DFT results

Compound; Space group; System; Theory; Result
Hf2Ti2VSe10; -; two-dimensional crystal; GGA-PBEsol; work function 5.39 eV
Mo2RuTe4(001) surface; P-1; 14.1 Å film; HSE; theoretical E_gap 0.56 eV